Task: estimate the HSE06@PBE result for Mg2Cd2Te3Se (space group C2) (-1.5% biaxial strain in the (001) plane).
Answer: theoretical minimum vertical band gap 2.194 eV